Computed values

r2SCAN meta-GGA predicts that Al replacing Ga in Ca$_{2}$Pt$_{2}$Ga (P-1, triclinic) (1 in 6) has a substitution energy E$_{sub}$ of -0.2 eV.
DFT (PBEsol) gives Au replacing Nb in Ba$_{3}$SrNb$_{2}$O$_{9}$ (P-3m1, trigonal) (1 in 4) (remark: doubtful: two programs disagree under PBEsol) a substitution energy E$_{sub}$ of 10.1 eV.
SG4 gives Si replacing As (site 2 of 3) in Ga$_{6}$As$_{5}$Sb (Pmm2, orthorhombic) (1 in 20) (remark: doubtful: it includes the strain energy of another functional's geometry) a substitution energy E$_{sub}$ of 0.9 eV.
r2SCAN+D3(BJ) predicts that H_O (3-fold site) in AlLaGeO₅ (C2/c) (1 in every 20 substituted) has a substitution energy E$_{sub}$ of 6.5 eV.